compound & symmetry & case & theory & work function Φ [eV] \\
\hline
MgSnP & R-3m & (10-11) surface, 7.6 Å film & HSE06 & 4.2 \\